First-principles data

Ag2Zn2In2Se3S3 (P1) / MS2 (remark: doubtful: it includes the strain energy of another functional's geometry) / formation energy referenced to the Cm phases of AgZnInS3 and AgZnInSe3 4.300 meV/atom
AgZnInSeS2 (P1) / HSE06 (remark: doubtful: it includes the strain energy of another functional's geometry) / formation energy referenced to the Cm phases of AgZnInS3 and AgZnInSe3 4.486 meV/atom